DFT results

1. lithium chromium oxide in C2/m, +1.5% biaxial strain in the (001) plane: LDA+U net magnetization 0.00 μB/atom
2. Ti$_{2}$CrN$_{3}$ in I4/mmm, -0.75% biaxial strain in the (001) plane: PBEsol+DMFT largest long-lived d-shell local moment in the paramagnetic state 1.701 Bohr magnetons, max. d-shell μ$_{inst}$ 2.330 Bohr magnetons
3. Mg6SSeTe4 in P3m1, no. 156: HSE06 calculated lowest direct band-gap energy E$_{dir}$ 2.655 eV, direction-averaged hole mass m$_{h}$ (harmonic mean) 0.574 m_e
4. 1T-NbSe2 in P-3m1, -1.2% uniaxial strain along [1-100]: MS-PBEl N(E) within ~0.2 eV of E$_{F}$ 0.569 states/eV per atom, mean Fermi velocity ⟨v$_{F}$⟩ 4.808 10⁵ m/s
5. In$_{2}$Ga$_{2}$P$_{3}$As in R3m: r2SCAN E$_{form}$ -0.41 eV/atom
6. HfTiMoPd in P4mm, +2.4% biaxial strain in the (001) plane: r2SCAN ε$_{⊥}$ (normal to the (001) plane) -1.760 %
7. La$_{10}$Ag$_{8}$ZnAu in I4/mmm: SevenNet-0 (machine-learned potential) elastic stiffness c44 10.36 GPa, ν (Hill average) 0.414, longitudinal wave velocity of the polycrystalline aggregate 2.913 km/s, v$_{t}$ (polycrystal) 1.118 km/s, Debye temperature (elastic) 124.4 K
8. Ba2Ga3Al4Ge in P-4m2, +4.5% biaxial strain in the (001) plane, other dimensions held: PBEsol calculated VBM–CBM gap 0.00 eV